calcium tungsten oxide Ca₂WO₅ in Pnma by r²SCAN → effective hole mass parallel to b 1.1 mₑ, hole effective mass along the a axis 6.5 mₑ, hole mass parallel to the c-axis 24 mₑ
Ce2(C3H2O6)3·6H2O in R32 by r2SCAN+rVV10 → average net Bader charge per Ce atom 2.32 e, average net Bader charge per H atom 0.65 e, average net Bader charge per C atom 1.55 e, average net Bader charge per O atom -1.26 e
iridium palladium arsenide IrPdAs in P4/nmm by r²SCAN → ⟨ε2^inter⟩ (800–2500 nm) 17
Gd6CoTe2 in P-62m by r2SCAN+rVV10 → Co-projected spin moment magnitude from a calculation with spin-orbit coupling 1.31 μ_B, total spin magnetic moment with spin-orbit coupling 46.06 μB per formula unit